Simulation summary

Crystal & Symmetry & Theory & Maximum atom-resolved spin moment [μ_B] & experiment \\
\hline
rutile F2Ni & P42/mnm & GGA-PBEsol & 1.589 & ordered moment = 2 μB (rutile, for Ni) \\
Na4NiV2O6 & C2/m & r²SCAN & 1.660 & - \\